## KBO2 in R-3c
r2SCAN results
net moment: 0.00 μB/atom

## Bi2BeB2O7 in P-42_1m
r²SCAN+rVV10 results
net moment: 0.00 μB/atom

## KMg2BiSe in P21/c
r²SCAN+rVV10 results
net moment: 0.00 μB/atom

## Rb16Th8Se25 in P1
r²SCAN+rVV10 results
net moment: 0.00 μB/atom

## BaWO3F2 in Ama2
HSE06 results
net moment: 0.00 μB/atom

## AgInSiSe4 in I-4
r²SCAN+rVV10 results
net moment: 0.00 μB/atom

## CaLa2Bi2HfO4 in Amm2
r2SCAN results
net moment: 0.00 μB/atom

## Bi2Nb10O7 in I4/mmm
r2SCAN results
net moment: 0.00 μB/atom

## Heusler LiAg2Sn
r2SCAN results
net moment: 0.00 μB/atom

## vanadium oxide (V4O5) in I4/m
r2SCAN results
net moment: 0.00 μB/atom

## tantalum oxide (Ta6O7) in Fm-3m
r2SCAN results
net moment: 0.00 μB/atom

## Sc2PS in P4/mmm
r2SCAN results
net moment: 0.00 μB/atom

## indium sulfide (In3S4) in Fd-3m
r²SCAN+rVV10 results
net moment: 0.00 μB/atom

## yttrium tungsten molybdenum oxide (YWMoO6) in P312
r2SCAN results
net moment: 0.00 μB/atom

## VMo2C2 in R-3m
r2SCAN results
net moment: 0.00 μB/atom

## Ba2N (dibarium nitride) in P-6m2
rev-vdW-DF2 results
remark: the magnetic order is undecided
net moment: 0.08 μB/atom

## PbP2N4 in Ama2
r2SCAN results
net moment: 0.00 μB/atom

## (CF4)(NOF3) in P1
r²SCAN+rVV10 results
net moment: 0.00 μB/atom

## cobalt beryllium silicide (Co3BeSi4) in R3
r2SCAN results
net moment: 0.00 μB/atom

## RbK2CoV2O8 in C2/m
r²SCAN+rVV10 results
remark: the magnetic order is undecided
net moment: 0.29 μB/atom

## Ba3La2Ge2Se4 in R3m
r²SCAN+rVV10 results
net moment: 0.00 μB/atom

## KNaMgBr2Cl2 in Pnma
r2SCAN results
net moment: 0.00 μB/atom

## ScMgRhSn intermetallic in F-43m
PBEsol results
net moment: 0.00 μB/atom

## vanadium manganese cobalt germanide (VMn2Co3Ge3) in Ima2
r2SCAN results
net moment: 1.29 μB/atom

## Pd2Ag2Zn in I4/mmm
r2SCAN results
net moment: 0.00 μB/atom

## Ga2SiTe in I-42d
r²SCAN+rVV10 results
net moment: 0.00 μB/atom

## yttrium tin sulfide (Y2SnS5) in Imm2
r2SCAN results
net moment: 0.00 μB/atom

## tungsten rhenium iridium boride (WReIrB6) in Ama2
r2SCAN results
net moment: 0.00 μB/atom

## LiScZr4Pt4Sn5 in R3m
r2SCAN results
net moment: 0.00 μB/atom

## hafnium molybdenum nitride (Hf5Mo9N5) in P4/mmm
r2SCAN results
net moment: 0.00 μB/atom

## TlAg2Ga3Al4S12 in P2_1
r2SCAN results
net moment: 0.00 μB/atom

## lithium tin germanide (Li3SnGe2) in Cmmm
rev-vdW-DF2 results
net moment: 0.00 μB/atom